r2SCAN ΔSCF on r2SCAN+rVV10 geometries gives a surface Ir atom (bonded to 9 Ir, and to C and Ir of the adsorbate; 0.2 Å above the adsorbate-free surface's top heavy atom) beside intact adsorbed (1,5-cyclooctadiene)(ethylcyclopentadienyl)iridium on Ir(111) (clean surface) (surface coverage 0.63 nm⁻²) (remark: its lab check passed, but had no case like this; partly dissociated, with a bond stretched by over 18%) a binding energy of the Ir 4f7/2 photoemission line (zero at the Fermi level, calibrated using one measured line) of 60.51 eV, an Ir 4f7/2 relative binding energy (substrate line set to zero) of -0.30 eV, an initial-state component of the Ir 4f7/2 binding energy shift with respect to the substrate line of -0.47 eV and a final-state (screening) contribution to the Ir 4f7/2 binding energy shift from the substrate line of 0.17 eV.